Task: estimate the GGA-PBEsol result for Ga₆ZrMg in #8.
Answer: E_f -0.3 eV atom⁻¹

Q: What does SevenNet-0 (machine-learned potential) give for Sn2GeO3 in C2/c?
A: The E_f is -1.0 eV atom⁻¹.

Task: estimate the DFT-LDA result for AlGa₃In₄Sb₈ in #115 (remark: doubtful: it includes the strain energy of another functional's geometry).
Answer: E_f -0.1 eV atom⁻¹

Task: estimate the r2SCAN meta-GGA result for Sn₃Au₃AgIn₂ in #156.
Answer: E_f -0.2 eV atom⁻¹

Q: What does GGA-PBEsol give for CaSrCsO₆I in #146 (remark: doubtful: two programs disagree under PBEsol)?
A: The E_f is -1.8 eV atom⁻¹.

Q: What does GGA-PBEsol give for Cu₂Ag₈Mn in #12?
A: The E_f is 0.1 eV atom⁻¹.

Q: What does PET-MAD-S 1.6+D3(BJ) (machine-learned potential) give for MgCaP₂Te₃Se₃ in #1?
A: The E_f is -0.7 eV atom⁻¹.

Task: estimate the MACE-MPA-0 (machine-learned potential) result for NiCoZr in #63.
Answer: E_f -0.3 eV atom⁻¹

Task: estimate the GGA-PBEsol result for InCu₂Ni₂Sb in #187.
Answer: E_f 0.0 eV atom⁻¹

Q: What does r2SCAN meta-GGA give for Ag2Ni in P-3m1?
A: The E_f is 0.2 eV atom⁻¹.

Q: What does r2SCAN meta-GGA give for ZnPb₃Se₃Te in #6?
A: The E_f is -0.5 eV atom⁻¹.

Task: estimate the HSE06 hybrid DFT result for Zr3Ir2PdAl3 in P-62m (remark: doubtful: it includes the strain energy of another functional's geometry).
Answer: E_f -1.1 eV atom⁻¹

Task: estimate the r2SCAN+rVV10 result for RuVCoGa in F-43m.
Answer: E_f -0.4 eV atom⁻¹

Q: What does PET-MAD-S 1.6+D3(BJ) (machine-learned potential) give for ordered AlTe₀.₅Se₀.₅ in #186?
A: The E_f is -0.6 eV atom⁻¹.

Task: estimate the r2SCAN meta-GGA result for HfTaSeTe3 in Pm (remark: doubtful: it includes the strain energy of another functional's geometry).
Answer: E_f -0.8 eV atom⁻¹

Experiment gives TiCdO3 (phase not stated) a formation enthalpy of -1231.8 kJ/mol (298 K).
Task: estimate the DFT-LDA result for cubic perovskite TiCdO₃ (remark: doubtful: it includes the strain energy of another functional's geometry).
Answer: E_f -2.3 eV atom⁻¹

Task: estimate the r2SCAN meta-GGA result for AlScBaO₄ in #74.
Answer: E_f -3.2 eV atom⁻¹

Task: estimate the MACE-MPA-0 (machine-learned potential) result for NaO2I in C2/c.
Answer: E_f -0.9 eV atom⁻¹

Q: What does SOGGA give for Ba2Ca2Zn2AsPBi2 in Cm?
A: The E_f is -0.8 eV atom⁻¹.

Q: What does MACE-MPA-0 (machine-learned potential) give for Al₂Cu₄Ru in #107?
A: The E_f is 0.1 eV atom⁻¹.

Q: What does GGA-PBEsol give for AlRuSr₂O₆ in #225 (remark: not the ground state)?
A: The E_f is -2.5 eV atom⁻¹.

Task: estimate the MACE-MPA-0 (machine-learned potential) result for Y2Pt6Al in C2/m.
Answer: E_f -1.1 eV atom⁻¹

Task: estimate the PET-MAD-S 1.6 (machine-learned potential) result for GaAuCl₄ in #82 (remark: doubtful: it relaxed to a cell whose proportions differ from the given one's by over 8%).
Answer: E_f -0.9 eV atom⁻¹

Q: What does GGA-PBEsol give for Al₃HfC₃Si in #160?
A: The E_f is -0.1 eV atom⁻¹.